Calculated properties

Q: What does WC give for orthorhombic PdSi (palladium monosilicide) (Pmmn) (pressurized to 1.5 GPa)?
A: The electronic density of states near the Fermi level (within about 0.2 eV) is 0.242 states/eV per atom and the mean magnitude of the group velocity on the Fermi surface is 7.326 10⁵ m/s.

Q: What does LDA give for monoclinic La3LuO6 (Cm)?
A: The volume is 14.7 Å3/atom.

Task: estimate the PBEsol result for rhombohedral ordered Mg0.5Zn0.5O (R-3m) (biaxial ε∥ = +1.2%, (0001) plane) (remark: without LO-TO splitting).
Answer: highest-frequency Γ mode without LO–TO splitting 524 cm⁻¹

Task: estimate the PBE result for hexagonal Nb3TiN4 (P-6m2) (biaxial ε∥ = -2%, (0001) plane).
Answer: strain perpendicular to the (0001) plane 0.667 %